Calculated properties

Q: What does PBEsol give for the band of the antisymmetric Si-O stretch of O bonded to two Si (one mode per cell) at the reacting site before the step O-SiMe3* + InMe3 → O-InMe2* + SiMe4 (earlier: SiMe3(NMe2) binds at O-H and loses NMe2 as HNMe2) on OH-terminated α-cristobalite SiO2(101) with 4.9 single Si-OH groups per nm² (simulation cell of 1.6 nm²) (remark: such values missed their lab check in r2SCAN+rVV10)?
A: The ω_harm is 1055 cm-1.